DFT results

Within r2SCAN, rock-salt ZnO [Fm-3m] is found to have a modulus of rigidity (Hill average) of 74.63 GPa, an E$_{VRH}$ of 198.3 GPa, a C11 of 262.0 GPa, a C12 of 158.7 GPa, a C44 of 95.49 GPa and a ν (Hill average) of 0.329. Experimentally, ZnO (P63mc) has a Young's modulus of 123.5 GPa (bulk reference value, conventional grain size). Experimentally, ZnO (hexagonal, P63mc) has a Poisson's ratio of 0.358 (polycrystal, 293 K). Experimentally, ZnO (wurtzite, P63mc) has a shear modulus of 45 GPa.
ordered Sn$_{0.375}$Si$_{0.625}$ [P$\bar{4}$3m] was studied in PET-OMat-S (machine-learned potential), where its heat of formation equals 0.1 eV/atom.